Calculations on CsMgI3 in P63/mmc with r2SCAN+U yield an energy of formation of -1.48 eV per atom.

With r2SCAN+rVV10, we obtain for triclinic BaAs$_2$P in No. 2 an energy of formation of -0.78 eV per atom.

Calculations on BaSrCaMoO6 in F-43m with r²SCAN yield an energy of formation of -2.92 eV per atom.

With r²SCAN, we obtain for cubic Hf$_2$TcCo in No. 225 an energy of formation of -0.51 eV per atom.